Simulation summary

r2SCAN meta-GGA predicts that Rh at infinite dilution in Ni7RhSi16 (Fm-3m, #225) has a heat of solution of the dopant of -1.76 eV, a heat of solution of the dopant at saturation of -0.04 eV, a change of volume by one atom of the dopant of 5.1 Å³ and a binding energy of the dopant with a vacancy of -0.10 eV.
DFT-LDA gives Fe at infinite dilution in FeAg24Sn7 (Imm2, #44) (remark: with the Fe on Ag) a heat of solution of the dopant of 1.36 eV, a heat of solution of the dopant at saturation of 1.37 eV, a change of volume by one atom of the dopant of -5.7 Å³ and a binding energy of the dopant with a vacancy of 0.02 eV.